When a C atom (in C3H8O2V; bonded to 3 H and C; one of 2 alike) of the adsorbed product of the step O-VO(OiPr)2* → O-VHO(OiPr)* + Me2C=O (earlier: VO(OiPr)3 binds at O-H and loses OiPr as iPrOH) on SiO2(101) (α-cristobalite, single SiOH: 4.9 nm⁻²) (coverage 0.61 × 10¹⁴ cm⁻²) is calculated with r²SCAN ΔSCF on r²SCAN+rVV10 geometries (remark: not checked against measurements; the product may have lower forms), the core-level C 1s binding-energy shift (relative to C bonded to 3 H and C in gaseous VO(OiPr)3) is -0.04 eV, the initial-state part of the C 1s shift (relative to C bonded to 3 H and C in gaseous VO(OiPr)3) is 0.55 eV and the final-state (screening) part of the C 1s shift (relative to C bonded to 3 H and C in gaseous VO(OiPr)3) is -0.59 eV.

When a C atom (in C4F5; bonded to 2 F and 2 C) of reacted octafluorocyclobutane (split into C4F5 (on N and Si) and 3 × F (on Si)) on clean β-Si3N4(0001) surface (coverage 0.67 × 10¹⁴ cm⁻²) is calculated with HSE06 ΔSCF on r²SCAN+rVV10 geometries (remark: not checked against measurements; the surface is metastable, as it has a lower form; other products may be lower; less sure, as electrons probably drifted into a level that the hole pulls down), the core-level C 1s binding-energy shift (relative to C bonded to 2 F and 2 C in gaseous C4F8) is -1.47 eV.